SCAN predicts that CuAg₂InTiSe₄ (space group P4̄2m) has an enthalpy of formation of -0.52 eV per atom. DFT-PBEsol predicts that BaTa2Se2S4 (space group Cm) has an enthalpy of formation of -1.05 eV per atom. DFT-r2SCAN predicts that LaCeCoNiN (space group Imma) has a magnetic moment of 0.34 Bohr magnetons per atom. DFT-r2SCAN predicts that W substituting for Ta in Ta2N (space group P-31m) (1 in 18) has a lattice constant a of 5.276 Å, a unit-cell parameter c of 4.935 Å, a ⟨dNN⟩ (dopant site, 3-fold coordination) of 2.132 Å and a ΔV/V (per-atom volumes) of -0.475 %. DFT-HSE06 gives a neutral Ni vacancy in NiC2O4 (space group P21/c) (28-atom cell) (remark: not the ground state) a computed largest energy gap near the Fermi level of 1.515 eV, a computed HOMO-LUMO gap of 0.333 eV, a total magnetization of the cell of 4 μB and a maximum local spin moment of 1.578 μB. DFT-PBEsol gives a Ge_Mg center in pyrite-type magnesium peroxide (on 1 of 16 sublattice sites) a ΔE_sub of 4.66 eV. PBEsol+DMFT predicts that manganese aluminum boride MAB phase (space group Cmmm) has a long-time d-shell moment in the paramagnet (maximum over sites) of 0.503 μB and a max. instantaneous d moment of 1.875 μB. DFT-r2SCAN predicts that an IrGe₄(001) slab (space group Ccce) (slab thickness = 11.4 Å) has a density of states N(E) averaged over approximately EF ± 0.2 eV of 0.407 states/eV per atom.